[HSE06 hybrid DFT] Ca2VO3 (space group Immm, orthorhombic), neutral calcium vacancy defect (Va_Ca), 36-site supercell: calculated widest DOS gap near the Fermi level EF = 2.513 eV, calculated energy gap between occupied and unoccupied states = 2.513 eV, total magnetization of the cell = 2 Bohr magnetons, largest on-site spin moment = 2.431 Bohr magnetons
[PET-MAD-S 1.6 (machine-learned potential)] TiAuAl (space group I4mm, tetragonal): elastic modulus C44 = 79.84 GPa, Poisson's ratio (Voigt–Reuss–Hill average) = 0.315, vL (polycrystal) = 4.530 km s⁻¹, polycrystalline transverse sound velocity = 2.354 km s⁻¹, ΘD (elastic) = 309.5 K
[PET-MAD-S 1.6 (machine-learned potential)] ScHf4Rh5 (space group P4/mmm, tetragonal): polycrystalline shear modulus in the Voigt-Reuss-Hill approximation = 27.37 GPa, polycrystalline Young's modulus (Hill) = 77.41 GPa, elastic modulus C11 = 170.0 GPa, elastic modulus C12 = 138.8 GPa, elastic modulus C13 = 142.0 GPa, elastic modulus C33 = 169.6 GPa
[PET-OMat-S (machine-learned potential)] BeAg2GeS4 (space group I-4, tetragonal), indium atom occupying a germanium lattice site (InGe), 1/4 substitution: ΔE_sub = -0.1 eV
[HSE03] Y2Ge3N4O3, (100) film, about 8 Å thick (on the ordered crystal's own axes), with Sb for the outermost N: valence band maximum below the vacuum level = 4.3 eV
[optB88-vdW] AgIn6Au5Sn3 (space group P1, triclinic), neutral gold-on-indium antisite (AuIn) (site 5 of 6), 30-atom host supercell, chemical potentials taken from the elemental phases (remark: doubtful: it includes the strain energy of another functional's geometry): defect formation energy = 0.5 eV
[HSE06 hybrid DFT] La2Y3(11-20) (space group R-3m, rhombohedral), 5.4 Å thick film: work function φ = 2.8 eV
[SevenNet-0 (machine-learned potential)] LiFeSn2O6 (space group R3): elastic modulus C44 = 63.48 GPa, ω_max(Γ) of the simulation cell = 642.1 cm⁻¹, Poisson's ratio (Voigt–Reuss–Hill average) = 0.284, vL (polycrystal) = 6.017 km s⁻¹, polycrystalline transverse sound velocity = 3.303 km s⁻¹, ΘD (elastic) = 486.0 K
[AM05] LuCuO2 (space group R-3m), (11-20) surface, 6.8 Å film: valence band maximum below the vacuum level = 4.1 eV
[HSE06+D3(BJ)] HfSn3Se8 (space group P-1), Sb substituting for Se (site 1 of 4), 1 in 16 (remark: doubtful: it includes the strain energy of another functional's geometry): ΔE_sub = 2.3 eV
[HSE06 hybrid DFT] Y5Ir2Sb (space group Fmmm, orthorhombic): electronic DOS in a window of about ±0.4 eV centered on the Fermi energy = 0.662 states/eV per atom
[LAK] K2Se5(110) (space group C2/m, monoclinic), 12.3 Å thick film (remark: doubtful: it includes the strain energy of another functional's geometry): surface energy σ = 0.2 J/m2